First-principles data

1. a-InGaZnO<sub>4</sub> (cooling rate 270 K/ps), O atom (neighbours Ga at 1.77 Å (which has 4 O), Ga at 1.86 Å (4 O), In at 2.10 Å (5 O); 3.3 Å from the defect) at an O vacancy (charge +2; the missing O was bonded to 1 In and 2 Ga; nearest metals Ga at 2.1 Å, In at 2.2 Å, Ga at 2.4 Å, Zn at 3.0 Å and Ga at 3.0 Å), broadened by 1 eV, energy scale aligned to the experimental peak of ZnO: LAK with a full core hole on r²SCAN geometries (remark: not checked against measurements; a learned potential made the glass; includes a lasting rearrangement of the glass) O K-edge absorption cross section at the 1st of 3 peaks 1.17 Mb, O K-edge XAS intensity at the top of peak 2 of 3 (as a cross section) 0.85 Mb, σ<sub>peak</sub> (O K-edge XAS, peak 3 of 3) 0.37 Mb